DFT results

When TaCrW2C3 [R3m] (at p = 6 GPa) is calculated with PBEsol+DMFT, the largest screened d-shell local moment in the paramagnetic phase is 0.245 Bohr magnetons, the instantaneous d-shell moment (maximum over sites) is 1.911 Bohr magnetons and the mass enhancement m*/m is 1.118.
When Ti3HfCN3 [P4/mmm] is calculated with r2SCAN+SOC, the DOS near EF (about ±0.2 eV) is 0.378 states/eV per atom.